DFT-PBE gives V2Al5Ge5 (Cmcm) a magnetization M of 0.0 μ_B/atom.
DFT-HSE06 predicts that a sheet of MoSe2 (+3% biaxial strain in its plane) has a calculated direct band gap of 1.564 eV.